r²SCAN+rVV10 gives AlTlS2 (space group C2/c) a shear modulus μ of 12.3 GPa, a modulus of elasticity of 33.4 GPa, a Poisson ratio of 0.36, a density of 5.00 g/cm³, a hydrostatic bulk modulus of 40.0 GPa and a Ranganathan–Ostoja-Starzewski anisotropy index of 3.0. r²SCAN+U shifted to the HSE06 gap gives Y2CoRhO6 (space group P21/c) a refractive index in the long-wavelength limit of 2.45, an electronic part of the relative permittivity (εel) of 6.00, a 589 nm refractive index of 2.62, a long-wavelength Δn of 0.085, a Δn at 589 nm of 0.118 and a photon energy hν at the 1 per micron onset of direct absorption of 2.84 eV.